compound	case	functional	remark	activation barrier from the separately adsorbed reactants [eV]
reaction of adsorbed SiCl with adsorbed H to form adsorbed HCl and adsorbed Si on ruthenium (0001)	-	r²SCAN+rVV10//rev-vdW-DF2	the same calculation in rev-vdW-DF2 missed its lab check; probably too high; only an estimate, as no saddle converged	2.27
the reaction MoCl5* + B* → MoCl4* + BCl* on Mo(110) precovered with 23.2 B per nm²	1.12 nm² cell	optB88-vdW//rev-vdW-DF2	the same calculation in rev-vdW-DF2 missed its lab check on clean surfaces' barriers; the barrier may be too low, as DFT didn't follow the whole path; DFT didn't follow the whole path	0.38
cyclo[C(CH2CH3)(O)CHCHCHCH]* + O* → cyclo[C(CH2CH3)(O)CHCCHCH]* + OH* on Rh(211)	-	optB88-vdW//rev-vdW-DF2	the same calculation in rev-vdW-DF2 missed its lab check; a lower minimum lies just before the saddle	0.98